A C atom (in CH3; bonded to 3 H, and to Si of the surface) of reacted AlMe2Cl (split into CH3AlCl (on O) and CH3 (on Si)) on amorphous SiO2 bearing 4.1 fluorine atoms per square nanometer (adsorbed at an areal density of 0.69/nm²) was studied in r2SCAN ΔSCF on r2SCAN+rVV10 geometries (remark: its lab check passed, but had no case like this; one small patch, and a learned potential made the glass; the surface is metastable, as it has a lower form; other products may be lower), where its core-level C 1s binding energy (from the vacuum level of the adsorbate-free surface, calibrated to one measured line) equals 290.53 eV.